First-principles data

Crystal & Case & Theory & Remark & Result \\
\hline
aqueous cleavage of the In-O bond of [In(OH)3-OSi(OH)3]⁻ (a cluster model of a silicate of In) by F⁻ & 3 further explicit waters, etchant at 1 mol/L, a path on which the metal first binds the new group & r²SCAN-D4/SMD//B3LYP-D4 & this method missed its lab check; the change with temperature is unreliable; continuum solvation is poor at so high a charge; the metal has fewer neighbors than in many solids, so may react far more easily than its film; the metal may hold too few waters; ωB97M-V's barriers on metals are below measured ones; forms with a further bridge, which can be much lower, were left out & per-bond log10 TST rate (rate in s⁻¹) for 1 M etchant at T = 80 °C 7.8 \\
aqueous etch step in which HF breaks the Si-O bond in borosilicate glass modeled as the cluster SiF$_3$-OB(OH)$_3$⁻ & 3 further explicit waters, etchant at 1 mol/L, associative path & ωB97M-V/C-PCM//B3LYP-D4 & this method missed its lab check; the change with temperature is unreliable & per-bond log10 TST rate (rate in s⁻¹) for 1 M etchant at T = 80 °C 8.9 \\
the aqueous cleavage of the Si-F bond of Si(OH)3-F by NH3 & 3 further explicit waters, etchant at 1 mol/L, associative path & ωB97M-V/C-PCM//B3LYP-D4 & this method missed its lab check; the change with temperature is unreliable & per-bond log10 TST rate (rate in s⁻¹) for 1 M etchant at T = 80 °C 0.1 \\
aqueous cleavage of the Si-C bond of Si(OH)3-CH=CH2 (a cluster model of a low-k film, as made or after a plasma) by water & 3 further explicit waters, in pure water, direct path with no adduct & LC-ωPBE-D3(BJ)/SMD//B3LYP-D4 & this method missed its lab check; the change with temperature is unreliable; a lower path may exist & base-10 logarithm of the per-bond Eyring rate (s⁻¹) in neat water at 80 °C -13.3; base-10 logarithm of the per-bond Eyring rate (s⁻¹) in neat water at 160 °C -10.1 \\
the aqueous cleavage of the Si-N bond of Si(NH2)2(OH)-NH2 (a cluster model of silicon nitride) by acid hydrolysis with H3O⁺ & 3 further explicit waters, etchant at 1 mol/L, associative path & DLPNO-CCSD(T)/CBS//B3LYP-D4 plus ωB97M-V/SMD solvation & this method missed its lab check; the change with temperature is unreliable; ωB97M-V's Si-N barriers are far below those from measured etch rates & per-bond log10 TST rate (rate in s⁻¹) for 1 M etchant at T = 80 °C 7.5; per-bond log10 TST rate (rate in s⁻¹) for 1 M etchant at T = 160 °C 8.7 \\
Si-Si bond cleavage in SiH(SiH$_3$)F-SiH$_3$ (a cluster model of silicon) by OH⁻ in aqueous solution & 3 further explicit waters, etchant at 1 mol/L, associative path & PBE0-D3(BJ)/SMD//B3LYP-D4 & this method missed its lab check; the change with temperature is unreliable; rough, as its top isn't a saddle & per-bond log10 TST rate (rate in s⁻¹) for 1 M etchant at T = 80 °C 5.7 \\
the aqueous cleavage of the Si-O bond of Si(OH)2F-OSiH3 (a cluster model of SiO2) by acid hydrolysis with H3O⁺ & 2 further explicit waters, etchant at 1 mol/L, associative path & ωB97M-V/C-PCM//B3LYP-D4 & this method missed its lab check; the change with temperature is unreliable; probably too high, as the hydronium must stay beside the bond & per-bond log10 TST rate (rate in s⁻¹) for 1 M etchant at T = 80 °C -1.0; per-bond log10 TST rate (rate in s⁻¹) for 1 M etchant at T = 160 °C -0.2 \\
neutral aqueous hydrolysis of the Si-O bond in the HSQ model cluster SiH$_3$-OSiH$_3$ & 3 further explicit waters, in pure water, associative path & LC-ωPBE-D3(BJ)/SMD//B3LYP-D4 & this method missed its lab check; the change with temperature is unreliable & base-10 logarithm of the per-bond Eyring rate (s⁻¹) in neat water at 80 °C -0.9; base-10 logarithm of the per-bond Eyring rate (s⁻¹) in neat water at 160 °C 0.0 \\
Si-N cleavage reaction in silicon nitride wet etching by aqueous OH⁻ (model cluster Si(OH)$_3$-NH$_2$) & 3 further explicit waters, etchant at 1 mol/L, associative path & ωB97M-V/C-PCM//B3LYP-D4 & this method missed its lab check; the change with temperature is unreliable; ωB97M-V's Si-N barriers are far below those from measured etch rates & per-bond log10 TST rate (rate in s⁻¹) for 1 M etchant at T = 80 °C 4.8 \\
H$_2$O$_2$-induced oxidation in water of the Si–Ge linkage in a Si(GeH$_3$)$_2$(OH)–GeH$_3$ cluster representing SiGe & 3 further explicit waters, etchant at 1 mol/L, multistep oxidation & ωB97M-V/C-PCM//B3LYP-D4 & this method missed its lab check; the change with temperature is unreliable; ωB97M-V's barriers for Ge and SiGe are far above those from measured etch rates & per-bond log10 TST rate (rate in s⁻¹) for 1 M etchant at T = 80 °C -2.0 \\
aqueous cleavage of the Si-Cl bond of Si(OSiH3)3-Cl (a cluster model of SiO2 with leftover Cl) by F⁻ & 3 further explicit waters, etchant at 1 mol/L, associative path & ωB97M-V/C-PCM//B3LYP-D4 & this method missed its lab check; the change with temperature is unreliable; rough, as its top isn't a saddle & per-bond log10 TST rate (rate in s⁻¹) for 1 M etchant at T = 80 °C 3.9 \\
the aqueous cleavage of the Si-N bond of Si(NH2)3-N(SiH3)2 (a cluster model of silicon nitride) by HF with HCl & 3 further explicit waters, etchant at 1 mol/L, its parts already together, associative path & LC-ωPBE-D3(BJ)/SMD//B3LYP-D4 & this method missed its lab check; the change with temperature is unreliable; probably overstates the barrier, as another protonated group would leave first; ωB97M-V's Si-N barriers are far below those from measured etch rates & log10 of the per-bond transition state theory rate in s⁻¹ at 80 °C with 1 M preformed etchant complex 1.1 \\
H$_3$PO$_4$-induced splitting of SiF$_3$-OSi(OH)$_3$ (SiO$_2$ model cluster) at its Si–O bond under aqueous conditions & 3 further explicit waters, etchant at 1 mol/L, associative path & LC-ωPBE-D3(BJ)/SMD//B3LYP-D4 & this method missed its lab check; the change with temperature is unreliable & per-bond log10 TST rate (rate in s⁻¹) for 1 M etchant at T = 80 °C 4.7; per-bond log10 TST rate (rate in s⁻¹) for 1 M etchant at T = 160 °C 3.9 \\
the aqueous cleavage of the In-P bond of InCl2(H2O)-PH2 (a cluster model of InP) by HCl & 3 further explicit waters, etchant at 1 mol/L, its parts already together, a path on which the metal first binds the new group & LC-ωPBE-D3(BJ)/SMD//B3LYP-D4 & this method missed its lab check; the change with temperature is unreliable; the metal has fewer neighbors than in many solids, so may react far more easily than its film; the metal may hold too few waters; ωB97M-V's barriers on metals are below measured ones & log10 of the per-bond transition state theory rate in s⁻¹ at 80 °C with 1 M preformed etchant complex 7.5 \\
aqueous cleavage of the Si-O bond of Si(OH)-O at a corner of the cube Si8O12, whose other corners bear H (a cluster model of SiO2) by HF2⁻ & 3 further explicit waters, etchant at 1 mol/L, associative path & ωB97M-V/C-PCM//B3LYP-D4 & this method missed its lab check; the change with temperature is unreliable & per-bond log10 TST rate (rate in s⁻¹) for 1 M etchant at T = 80 °C 3.1 \\
the aqueous cleavage of the Si-Ge bond of SiH2(OH)-Ge(GeH3)3 (a cluster model of SiGe) by water & 3 further explicit waters, in pure water, direct path with no adduct & LC-ωPBE-D3(BJ)/SMD//B3LYP-D4 & this method missed its lab check; the change with temperature is unreliable; ωB97M-V's barriers for Ge and SiGe are far above those from measured etch rates & base-10 logarithm of the per-bond Eyring rate (s⁻¹) in neat water at 80 °C -1.4; base-10 logarithm of the per-bond Eyring rate (s⁻¹) in neat water at 160 °C -0.2 \\
the aqueous cleavage of the Hf-O bond of Hf(OH)3-OHf(OH)3 (a cluster model of HfO2) by oxalic acid & 3 further explicit waters, etchant at 1 mol/L, a path on which the metal first binds the new group & PBE0-D3(BJ)/SMD//B3LYP-D4 & this method missed its lab check; the change with temperature is unreliable; rough, as its top isn't a saddle; the metal has fewer neighbors than in many solids, so may react far more easily than its film; the metal may hold too few waters; ωB97M-V's barriers on metals are below measured ones; forms with a further bridge, which can be much lower, were left out & per-bond log10 TST rate (rate in s⁻¹) for 1 M etchant at T = 80 °C 4.8 \\
cleavage of the Ge–Si bond by aqueous HF$_2$⁻ in the GeH(SiH$_3$)(OH)-SiH$_3$ cluster model of SiGe & 3 further explicit waters, etchant at 1 mol/L, direct path with no adduct & r²SCAN-D4/SMD//B3LYP-D4 & this method missed its lab check; the change with temperature is unreliable; ωB97M-V's barriers for Ge and SiGe are far above those from measured etch rates & per-bond log10 TST rate (rate in s⁻¹) for 1 M etchant at T = 80 °C -8.3 \\
aqueous Si–N bond cleavage by HF and H$_3$O⁺ at a SiF-NH corner site of the Si$_4$(NH)$_6$ cage model of silicon nitride (other corners H-terminated) & 3 further explicit waters, etchant at 1 mol/L, its parts already together, associative path & r²SCAN-D4/SMD//B3LYP-D4 & this method missed its lab check; the change with temperature is unreliable; ωB97M-V's Si-N barriers are far below those from measured etch rates & log10 of the per-bond transition state theory rate in s⁻¹ at 80 °C with 1 M preformed etchant complex 11.3 \\
the aqueous cleavage of the Si-Si bond of SiH(SiH3)2-SiH3 (a cluster model of silicon) by H2F3⁻ & 3 further explicit waters, etchant at 1 mol/L, associative path & ωB97M-V/C-PCM//B3LYP-D4 & this method missed its lab check; the change with temperature is unreliable & per-bond log10 TST rate (rate in s⁻¹) for 1 M etchant at T = 80 °C -6.6 \\
H$_2$SO$_4$-induced splitting of Ge(OH)$_3$-OGe(OH)$_3$ (GeO$_2$ model cluster) at its Ge–O bond under aqueous conditions & 3 further explicit waters, etchant at 1 mol/L, its parts already together, associative path & PBE0-D3(BJ)/SMD//B3LYP-D4 & this method missed its lab check; the change with temperature is unreliable & log10 of the per-bond transition state theory rate in s⁻¹ at 80 °C with 1 M preformed etchant complex 6.0; log10 of the per-bond transition state theory rate in s⁻¹ at 160 °C with 1 M preformed etchant complex 5.0 \\
HF-mediated Ge–O cleavage of Ge(OH)$_2$F-OSiH$_3$ in water (cluster model for the oxide of SiGe) & 3 further explicit waters, etchant at 1 mol/L, associative path & LC-ωPBE-D3(BJ)/SMD//B3LYP-D4 & this method missed its lab check; the change with temperature is unreliable & per-bond log10 TST rate (rate in s⁻¹) for 1 M etchant at T = 80 °C 6.1 \\
aqueous cleavage of the Si-P bond of SiH2(OH)-PH2 (a cluster model of phosphorus-doped silicon) by OH⁻ & 3 further explicit waters, etchant at 1 mol/L, associative path & DLPNO-CCSD(T)/CBS//B3LYP-D4 plus ωB97M-V/SMD solvation & this method missed its lab check; the change with temperature is unreliable & per-bond log10 TST rate (rate in s⁻¹) for 1 M etchant at T = 80 °C 3.0 \\
hydrolytic silicon–silicon bond rupture facilitated by ethane-1,2-diamine in a Si(OH)$_3$-SiH$_3$ cluster representing silicon in aqueous medium & 3 further explicit waters, etchant at 1 mol/L, associative path & r²SCAN-D4/SMD//B3LYP-D4 & this method missed its lab check; the change with temperature is unreliable & per-bond log10 TST rate (rate in s⁻¹) for 1 M etchant at T = 80 °C 5.2 \\
aqueous cleavage of the Ga-O bond of Ga(OH)2(H2O)-OZn(OH)(H2O)2 (a cluster model of an oxide of In, Ga, Zn or Sn, such as IGZO or ITO) by F⁻ & 3 further explicit waters, etchant at 1 mol/L, a path on which the metal first binds the new group & ωB97M-V/C-PCM//B3LYP-D4 & this method missed its lab check; the change with temperature is unreliable; the metal has fewer neighbors than in many solids, so may react far more easily than its film; the metal may hold too few waters; ωB97M-V's barriers on metals are below measured ones; forms with a further bridge, which can be much lower, were left out & per-bond log10 TST rate (rate in s⁻¹) for 1 M etchant at T = 80 °C 8.9 \\
aqueous cleavage of the Si-O bond of SiH-O at a corner of the cage Si4O6, whose other corners bear H (a cluster model of hydrogen silsesquioxane) by acid hydrolysis with H3O⁺ & 3 further explicit waters, etchant at 1 mol/L, associative path & r²SCAN-D4/SMD//B3LYP-D4 & this method missed its lab check; the change with temperature is unreliable; probably too high, as the hydronium must stay beside the bond & per-bond log10 TST rate (rate in s⁻¹) for 1 M etchant at T = 80 °C 2.1; per-bond log10 TST rate (rate in s⁻¹) for 1 M etchant at T = 160 °C 2.2 \\
Si–Si bond breaking by H$_3$PO$_4$ attack on SiH(SiH$_3$)(OH)-SiH$_3$ in water (cluster model for Si) & 3 further explicit waters, etchant at 1 mol/L, direct path with no adduct & PBE0-D3(BJ)/SMD//B3LYP-D4 & this method missed its lab check; the change with temperature is unreliable & per-bond log10 TST rate (rate in s⁻¹) for 1 M etchant at T = 80 °C -4.5; per-bond log10 TST rate (rate in s⁻¹) for 1 M etchant at T = 160 °C -3.3 \\
aqueous oxidation of the Si-H bond of Si(SiH3)(CH3)(OH)-H (a cluster model of silicon with carbon) by H2O2 & 3 further explicit waters, etchant at 1 mol/L, multistep oxidation & DLPNO-CCSD(T)/CBS//B3LYP-D4 plus ωB97M-V/SMD solvation & this method missed its lab check; the change with temperature is unreliable & per-bond log10 TST rate (rate in s⁻¹) for 1 M etchant at T = 80 °C -7.4 \\
Si–Si bond breaking by H$_3$PO$_4$ attack on Si(SiH$_3$)$_2$(OH)-SiH$_3$ in water (cluster model for Si) & 3 further explicit waters, etchant at 1 mol/L, direct path with no adduct & r²SCAN-D4/SMD//B3LYP-D4 & this method missed its lab check; the change with temperature is unreliable & per-bond log10 TST rate (rate in s⁻¹) for 1 M etchant at T = 80 °C -6.4; per-bond log10 TST rate (rate in s⁻¹) for 1 M etchant at T = 160 °C -4.9 \\
the aqueous cleavage of the Si-N bond of Si(NHSiH3)2F-NHSiH3 (a cluster model of silicon nitride) by HCl & 3 further explicit waters, etchant at 1 mol/L, its parts already together, associative path & LC-ωPBE-D3(BJ)/SMD//B3LYP-D4 & this method missed its lab check; the change with temperature is unreliable; ωB97M-V's Si-N barriers are far below those from measured etch rates & log10 of the per-bond transition state theory rate in s⁻¹ at 80 °C with 1 M preformed etchant complex -0.5 \\
Cl$_2$-induced oxidation in water of the Ge–Si linkage in a Ge(SiH$_3$)(OH)$_2$–SiH$_3$ cluster representing SiGe & 3 further explicit waters, etchant at 1 mol/L, one-step oxidation & ωB97M-V/C-PCM//B3LYP-D4 & this method missed its lab check; the change with temperature is unreliable; ωB97M-V's barriers for Ge and SiGe are far above those from measured etch rates & per-bond log10 TST rate (rate in s⁻¹) for 1 M etchant at T = 80 °C -0.7 \\
the aqueous cleavage of the Si-Si bond of Si(OH)2F-SiH3 (a cluster model of silicon) by F⁻ & 3 further explicit waters, etchant at 1 mol/L, associative path & ωB97M-V/C-PCM//B3LYP-D4 & this method missed its lab check; the change with temperature is unreliable & per-bond log10 TST rate (rate in s⁻¹) for 1 M etchant at T = 80 °C 5.6 \\